Simulation summary

crystal & space group & system & lab value & functional & remark & surface energy [J/m²] \\
\hline
K$_{2}$Pb$_{2}$Ge$_{2}$O$_{7}$ (10$\bar{1}$0) surface & P$\bar{3}$ & 15.0-Å-thick slab & - & DFT (PBEsol) & - & 0.58 \\
CsPdBr$_{3}$ (010) surface & C2/m & 16.1-Å-thick slab & - & mBEEF & doubtful: it includes the strain energy of another functional's geometry & 0.08 \\
Na$_{2}$SrCoO$_{4}$ (100) surface & I$\bar{4}$ & 5.7-Å-thick slab & - & DFT (PBEsol) & - & 0.71 \\
NiCu5 & P-3m1 & (10-10) surface, 4.3 Å film & - & HISS & doubtful: it includes the strain energy of another functional's geometry & 1.47 \\
Mg2InN & R-3m & (11-20) surface, 6.4 Å film & - & r2SCAN meta-GGA & - & 1.17 \\
Mg$_{3}$Pd$_{2}$In (110) surface & P4/mmm & 8.7-Å-thick slab & - & MACE-MPA-0 (machine-learned potential) & - & 0.85 \\
AgCu$_{2}$Al$_{2}$ (100) surface & P4/mbm & 10.7-Å-thick slab & - & r2SCAN meta-GGA & - & 1.18 \\
SrLa5Ag6 & Cmmm & (100) surface, 8.0 Å film & - & MACE-MPA-0 (machine-learned potential) & - & 0.66 \\
Sc4InGaN2 & P-6m2 & (11-20) surface, 4.8 Å film & - & DFT (PBEsol) & - & 1.65 \\
BaMgY$_{2}$O$_{5}$ (100) surface & Immm & 7.5-Å-thick slab & - & HSE12 & doubtful: it includes the strain energy of another functional's geometry & 1.22 \\
HfMoN$_{2}$ (010) surface & Pnma & 7.5-Å-thick slab & - & HSE06 hybrid DFT & doubtful: it includes the strain energy of another functional's geometry & 2.46 \\
HfNb2Ge & Cmcm & (001) surface, 4.1 Å film & - & r2SCAN meta-GGA & - & 2.29 \\
VSn (001) surface & I4/mmm & 14.8-Å-thick slab & - & BEEF-vdW & doubtful: it includes the strain energy of another functional's geometry & 0.56 \\
Pd & Fm-3m & (311) surface, 5.8 Å film & Pd (fcc, Fm-3m): mean surface energy 2.1 J/m² & r2SCAN+SOC & doubtful: it includes the strain energy of another functional's geometry & 1.81 \\
HfFe$_{2}$Ge (110) surface & Fm$\bar{3}$m & 4.2-Å-thick slab & - & DFT (PBEsol) & - & 2.04 \\
PbSn$_{2}$SSe$_{2}$ (110) surface & I4/mmm & 14.8-Å-thick slab & - & PET-OMat-S (machine-learned potential) & - & 0.15 \\